{"compound": "ScNi4P3", "space_group": "Pnma", "system": "wavelength: 633, thickness: 10", "method": "r2SCAN meta-GGA", "b*": 4, "metric chroma (C*)": 4, "flat-surface solar absorptance [%]": 45, "visible light transmittance of a film 10 nm thick [%]": 28, "photon-energy span of the hyperbolic band [eV]": 0.00, "polarised reflectance contrast ΔR at 633 nm [points]": 14}
{"compound": "MgTi4O8", "space_group": "F-43m", "system": "wavelength: 633, thickness: 10", "method": "DFT (PBEsol)", "b*": -17, "metric chroma (C*)": 18, "flat-surface solar absorptance [%]": 77, "visible light transmittance of a film 10 nm thick [%]": 97, "photon-energy span of the hyperbolic band [eV]": 0.00, "polarised reflectance contrast ΔR at 633 nm [points]": 0}